Computed values

When the reaction Al(CH3)2Cl* → Al(CH3)Cl* + CH3* on Al-terminated γ-TiAl(110) precovered with 17.5 F per nm² (1.37 nm² surface supercell) is calculated with r2SCAN+rVV10//rev-vdW-DF2 (remark: the same calculation in rev-vdW-DF2 missed its lab check on clean surfaces' barriers; the layer has a lower arrangement that the search missed; the barrier may be too high, as the path starts above the reactants' lowest state; the surface itself rearranges; the search may have missed a lower arrangement of the layer; may include a further rebuilding of the surface; DFT didn't follow the whole path; the slab's lower magnetic state isn't used; it binds differently on the clean surface), the coverage-induced shift of the transition-state energy from its clean-surface value, both relative to the gas phase is 1.11 eV.
When the reaction Ir(EtCp)(cod)* → Ir(cod)* + (EtCp)* on Ir(111) precovered with 5.6 CO per nm² (1.61 nm² cell, cod: 1,5-cyclooctadiene) is calculated with r2SCAN+rVV10//rev-vdW-DF2 (remark: the same calculation in rev-vdW-DF2 missed its lab check on clean surfaces' barriers; the barrier may be too high, as the path starts above the reactants' lowest state; DFT didn't follow the whole path; the clean surface's value is doubtful), the coverage-induced shift of the transition-state energy from its clean-surface value, both relative to the gas phase is 0.25 eV.
We ran rev-vdW-DF2 on the reaction HI* → H* + I* on Ru(0001) precovered with 1.3 dmpd per nm² (1.59 nm² cell, dmpd: 2,4-dimethylpentadienyl) (remark: this method missed its lab check on clean surfaces' barriers; the clean surface's value is doubtful; the saddle is mainly another motion than the bond's breaking; the clean surface's cell may differ in width) and found that its coverage-induced shift of the transition-state energy from its clean-surface value, both relative to the gas phase is 0.20 eV.
We ran rev-vdW-DF2 on the reaction chd* → cyclo[CH2CHCHCHCHCH]* + H* on Mo(110) precovered with 1.1 PhMe per nm² (1.75 nm² cell, chd: 1,3-cyclohexadiene) (remark: this method missed its lab check on clean surfaces' barriers; the clean surface's cell may differ in width) and found that its coverage-induced shift of the transition-state energy from its clean-surface value, both relative to the gas phase is 0.16 eV.
When the splitting of surface-bound AlI3 into adsorbed AlI2 and one iodine adatom on the aluminum-terminated (110) face of Al3Ti precovered with 10.0 chlorine atoms per square nanometer (1.4 nm² surface supercell) is calculated with rev-vdW-DF2 (remark: this method missed its lab check on clean surfaces' barriers; the layer has a lower arrangement that the search missed; the surface itself rearranges; may include a further rebuilding of the surface; it binds differently on the clean surface), the coverage-induced shift of the transition-state energy from its clean-surface value, both relative to the gas phase is 2.91 eV.
When the surface step CH3OH* + Cl* → CH3O* + HCl* on an Rh(211) slab carrying 5.6 preadsorbed Cl atoms per nm² (1.07 nm² surface supercell) is calculated with r2SCAN+rVV10//rev-vdW-DF2 (remark: the same calculation in rev-vdW-DF2 missed its lab check on clean surfaces' barriers; the slab's lower magnetic state isn't used; the clean surface's value is doubtful), the coverage-induced shift of the transition-state energy from its clean-surface value, both relative to the gas phase is 0.76 eV.
We ran rev-vdW-DF2 on the splitting of surface-bound SiH4 into adsorbed SiH3 and one hydrogen adatom on the silicon-terminated (10-12) face of TaSi2 precovered with 19.6 fluorine atoms per square nanometer (1.53 nm² surface supercell) (remark: this method missed its lab check on clean surfaces' barriers; the layer has a lower arrangement that the search missed; the surface itself rearranges; may include a further rebuilding of the surface; only an estimate, as no saddle converged; a reactant or product has no intact minimum; it binds differently on the clean surface) and found that its coverage-induced shift of the transition-state energy from its clean-surface value, both relative to the gas phase is 2.99 eV.
We ran rev-vdW-DF2 on the reaction Cu(acac)2* → Cu(CH3C(O)CHC(CH2)O)(acac)* + H* on Al-terminated θ-CuAl2(001) precovered with 1.6 CH3CH(CH2)CH3 per nm² (1.83 nm² cell, acac: acetylacetonate) (remark: this method missed its lab check on clean surfaces' barriers; the surface itself rearranges; counts from the reactant's rearranged layer; the clean surface was searched harder than the layer; the clean surface's value is doubtful) and found that its coverage-induced shift of the transition-state energy from its clean-surface value, both relative to the gas phase is -0.42 eV.
When the reaction ScCp2Cl* → ScCpCl* + (Cp)* on Al/Sc-terminated Al3Sc(111) precovered with 3.4 CH3CH(CH2)CH3 per nm² (2.03 nm² surface supercell) is calculated with rev-vdW-DF2 (remark: this method missed its lab check on clean surfaces' barriers; DFT didn't follow the whole path; it binds differently on the clean surface; the clean surface's value is doubtful), the coverage-induced shift of the transition-state energy from its clean-surface value, both relative to the gas phase is 3.23 eV.
When the reaction Co(iPr-amd)2* → Co(iPr-amd)* + iPr-amd* on Si-terminated CoSi2(111) precovered with 6.1 Co per nm² (1.49 nm² cell, iPr-amd: N,N'-diisopropylacetamidinate) is calculated with r2SCAN+rVV10//rev-vdW-DF2 (remark: the same calculation in rev-vdW-DF2 missed its lab check on clean surfaces' barriers; the clean surface was searched harder than the layer; DFT didn't follow the whole path; may be bound too weakly, as this method favours another spin; it binds differently on the clean surface; the top lies below the separated reactants or products), the coverage-induced shift of the transition-state energy from its clean-surface value, both relative to the gas phase is -1.34 eV.
We ran RPBE//rev-vdW-DF2 on the reaction IrCl(CO)3* → IrCl(CO)2* + CO* on Si-terminated IrSi(011) (axes b < a < c) precovered with 19.1 Ir per nm² (1.57 nm² cell) (remark: the clean surface's value is doubtful) and found that its coverage-induced shift of the transition-state energy from its clean-surface value, both relative to the gas phase is -0.36 eV.
When Ti(CH3)Cl3(ads) → Ti(CH3)Cl2(ads) + Cl(ads) on C54 TiSi2(111) (Si termination, N(CH3)2 precoverage 3.7 nm⁻²) (1.36 nm² surface supercell) is calculated with RPBE//rev-vdW-DF2 (remark: the barrier may be far too high, as the path may not begin at the reactant's lowest pose; the saddle has no imaginary mode on a rigid slab; the surface itself rearranges; the layer rearranges into a higher form than its reference, and a lower one may exist; it binds differently on the clean surface), the coverage-induced shift of the transition-state energy from its clean-surface value, both relative to the gas phase is 2.38 eV.
When the surface reaction RhCl(CO)2* → Rh(CO)2* + Cl* over MnP-structured RhSi(011), Si-terminated, axes b < a < c, with a preadsorbed Rh density of 20.2 per nm² (1.58 nm² surface supercell) is calculated with optB88-vdW//rev-vdW-DF2 (remark: the same calculation in rev-vdW-DF2 missed its lab check on clean surfaces' barriers; the surface itself rearranges; the clean surface's value is doubtful), the coverage-induced shift of the transition-state energy from its clean-surface value, both relative to the gas phase is -1.39 eV.
When the reaction Ni(dmap)2* + H* → Ni(dmap)* + Hdmap* on Ni/Si-terminated NiSi(111) precovered with 2.6 H per nm² (1.54 nm² cell, Hdmap: 1-dimethylamino-2-propanol, dmap: 1-dimethylamino-2-propoxide) is calculated with optB88-vdW//rev-vdW-DF2 (remark: the same calculation in rev-vdW-DF2 missed its lab check on clean surfaces' barriers; the barrier may be far too high, as the path may not begin at the reactant's lowest pose; the clean surface's value is doubtful; the barrier may be too low, as DFT didn't follow the whole path; the clean surface was searched harder than the layer; the clean surface's cell may differ in width), the coverage-induced shift of the transition-state energy from its clean-surface value, both relative to the gas phase is 0.33 eV.
When SiH3N(CH3)2* → N(CH3)2* + SiH3* on silicon-terminated tetragonal MoSi2(112) with 1.8 preadsorbed C6H6/nm² (1.65 nm² surface supercell) is calculated with RPBE//rev-vdW-DF2 (remark: the barrier may be too high, as the path starts above the reactants' lowest state; the surface itself rearranges; the clean surface's cell may differ in width), the coverage-induced shift of the transition-state energy from its clean-surface value, both relative to the gas phase is 1.59 eV.
We ran rev-vdW-DF2 on the reaction Co(tmeda)* → Co(CH3N(CH2)CH2CH2N(CH3)CH3)* + H* on Al/Co-terminated CoAl(110) precovered with 5.5 AlCl per nm² (0.91 nm² cell, tmeda: tetramethylethylenediamine) (remark: this method missed its lab check on clean surfaces' barriers; it binds differently on the clean surface) and found that its coverage-induced shift of the transition-state energy from its clean-surface value, both relative to the gas phase is 0.74 eV.
When the reaction SiCl4* → SiCl3* + Cl* on Si-terminated tetragonal WSi2(112) precovered with 14.5 Si per nm² (1.24 nm² cell) is calculated with RPBE//rev-vdW-DF2 (remark: the search may have missed a lower arrangement of the layer; the saddle is mainly another motion than the bond's breaking; the clean surface's value is doubtful; it binds differently on the clean surface), the coverage-induced shift of the transition-state energy from its clean-surface value, both relative to the gas phase is -0.08 eV.
We ran r2SCAN+rVV10//rev-vdW-DF2 on the reaction Rh(CH2CHCH)* → Rh* + CH2CHCH* on Al/Rh-terminated RhAl(110) precovered with 11.9 Al per nm² (1.01 nm² surface supercell) (remark: the same calculation in rev-vdW-DF2 missed its lab check on clean surfaces' barriers; the saddle has no imaginary mode on a rigid slab; the surface itself rearranges; it binds differently on the clean surface) and found that its coverage-induced shift of the transition-state energy from its clean-surface value, both relative to the gas phase is -3.08 eV.
When the reaction Ni(CH2CHCH2)(Cp)* → Ni(CH2CCH2)(Cp)* + H* on Si-terminated NiSi2(111) precovered with 5.2 H per nm² (1.15 nm² surface supercell) is calculated with rev-vdW-DF2 (remark: this method missed its lab check on clean surfaces' barriers; the saddle is mainly another motion than the bond's breaking; the clean surface's value is doubtful), the coverage-induced shift of the transition-state energy from its clean-surface value, both relative to the gas phase is 0.49 eV.
We ran RPBE//rev-vdW-DF2 on the reaction Ni(PF3)* → Ni* + PF3* on Ni-terminated δ-Ni2Si(100) (axes b < a < c) precovered with 15.3 Si per nm² (1.05 nm² surface supercell) (remark: it binds differently on the clean surface; the clean surface's value is doubtful) and found that its coverage-induced shift of the transition-state energy from its clean-surface value, both relative to the gas phase is 0.40 eV.
When the splitting of surface-bound Al(CH3)2Cl into adsorbed Al(CH3)2 and one chlorine adatom on the aluminum-terminated (110) face of Al3Ta precovered with 7.2 bromine atoms per square nanometer (1.4 nm² surface supercell) is calculated with optB88-vdW//rev-vdW-DF2 (remark: the same calculation in rev-vdW-DF2 missed its lab check on clean surfaces' barriers; the layer has a lower arrangement that the search missed; the surface itself rearranges; counts from the reactant's rearranged layer; may include a further rebuilding of the surface; the clean surface was searched harder than the layer; it binds differently on the clean surface; the clean surface's value is doubtful), the coverage-induced shift of the transition-state energy from its clean-surface value, both relative to the gas phase is 0.81 eV.
We ran r2SCAN+rVV10//rev-vdW-DF2 on the reaction SiH3Cl* → SiH3* + Cl* on Si-terminated Mo3Si(110) precovered with 7.4 Br per nm² (1.35 nm² cell) (remark: the same calculation in rev-vdW-DF2 missed its lab check on clean surfaces' barriers; the layer rearranges into a higher form than its reference, and a lower one may exist; it binds differently on the clean surface) and found that its coverage-induced shift of the transition-state energy from its clean-surface value, both relative to the gas phase is 2.44 eV.
When the reaction SiN(CH3)2* → N(CH3)2* + Si* on Ru/Si-terminated CsCl-type RuSi(110) precovered with 6.2 C per nm² (0.97 nm² surface supercell) is calculated with rev-vdW-DF2 (remark: this method missed its lab check on clean surfaces' barriers; the saddle has no imaginary mode on a rigid slab; the surface itself rearranges; the layer rearranges into a higher form than its reference, and a lower one may exist; may include a further rebuilding of the surface; the barrier may be too low, as DFT didn't follow the whole path; the saddle is mainly another motion than the bond's breaking), the coverage-induced shift of the transition-state energy from its clean-surface value, both relative to the gas phase is 0.42 eV.